* hydroxylated monoclinic HfO2(-111) surface (2.3 terminal OH/nm², 2.3 bridging OH/nm²), O atom (bonded to C, and to Hf of the surface) of intact adsorbed acetone, coverage 0.76 per nm²: PBEsol ΔSCF on r2SCAN+rVV10 geometries (remark: its lab check passed, but had no case like this; a bond of the surface opens) O 1s binding energy (referenced to the vacuum level of the adsorbate-free surface, calibrated to one measured line) 536.11 eV, oxygen 1s core-electron binding energy shift (ΔCEBE) from the same level in the substrate 0.76 eV